1. cubic Li₂Se (#225), on the lattice of Li2S: LDA+SOC calculated band gap 2.43 eV